r2SCAN+rVV10 run on GaAs(110) surface without adsorbates, reaction N (adatom) + As (top layer) → N (top layer) + As (adatom) (an adatom's exchange into the top layer), surface cell area 1.35 nm² (remark: not checked against measurements) finished: reaction energy = -0.70 eV
r2SCAN ΔSCF run on bixbyite indium sesquioxide, P-on-In substitution (PIn), charge +2, on the In site with 6 O at 2.13 to 2.23 Å, atom: O with 1 P at 1.56 Å, 1.6 Å from the defect (remark: such values missed their lab check) finished: core-level O 1s binding-energy shift (relative to the perfect crystal) = 1.87 eV, initial-state part of the O 1s shift (relative to the perfect crystal) = 1.16 eV, final-state (screening) part of the O 1s shift (relative to the perfect crystal) = 0.71 eV
rev-vdW-DF2 with HSE06 band edges run on zincblende cadmium(II) sulfide (space group #216), La-on-Cd substitution (LaCd), Δμ_i = 0 for all elements, relative to the elemental phases (remark: not checked against measurements) finished: formation energy with Fermi level in mid gap = -3.07 eV, most stable charge with Fermi level in mid gap = 1 e
r2SCAN-D4//ωB97X-D3(BJ) run on gas-phase dissociative electron attachment e⁻ + Sn(O)Me2 → SnMe2 + O⁻ (remark: not checked against measurements) finished: thermochemical threshold energy at 0 K = 2.31 eV
transition-state theory on HSE06-D3(BJ)//r2SCAN+rVV10 run on amorphous HfO₂ surface with an OH density of 6.7 nm⁻², reaction [C2H5O]* + Ru(tmm)(CO)3 → [C2H5O]Ru(tmm)(CO)2* + CO (Ru(tmm)(CO)3 = tricarbonyl(trimethylenemethane)ruthenium) at a full inhibitor layer of ethanol (bound by EtOH + OH* → C2H5O* + H2O; 5.9 per nm²), less one molecule per cell,, surface cell area 1.19 nm², p = 10 Pa (remark: not checked against measurements; a higher saddle may lie on the way; from a constrained structure, not a true saddle; one patch of a glass that a learned potential made; the constraint may raise the top; with estimated vibrations) finished: log10 of the rate constant of the reaction from the adsorbed state in s⁻¹ (250 °C) = -20.0
r2SCAN+rVV10 run on ZrO₂ (polar orthorhombic, Pca2_1) co-doped with La on 6.25% and Si on 3.12% of cation sites, with charge-compensating vacancies on 1.56% of the O sublattice, no applied stress, one SQS realization with cell contents Zr₂₉La₂SiO₆₃ finished: mean Born effective charge of La = 4.33 e, mean Born effective charge of Zr = 5.35 e, mean Born effective charge of Si = 3.85 e, mean Born effective charge of O = -2.66 e
HSE06 hybrid DFT run on monoclinic ZrO2 (space group P21/c), interstitial Li, in the lowest form on its migration path (remark: a rival form or path lies close; not checked against measurements) finished: lowest principal value of the elastic dipole (positive if it expands the crystal) (charge +1, Fermi level at the valence band top) = -2.1 eV, middle principal value of the elastic dipole (positive if it expands the crystal) (charge +1, Fermi level at the valence band top) = 3.0 eV, highest principal value of the elastic dipole (positive if it expands the crystal) (charge +1, Fermi level at the valence band top) = 8.2 eV
ωB97M-V//ωB97X-D3(BJ) run on electron-induced dipolar dissociation of gaseous GeClI into Cl⁻ and GeI⁺ (remark: not checked against measurements) finished: thermochemical threshold energy at 0 K = 7.55 eV